First-principles data

When α-MnMoO4-type VCrO4 is calculated with r2SCAN+U, the O vacancy formation energy E_vac at the surface is 3.41 eV.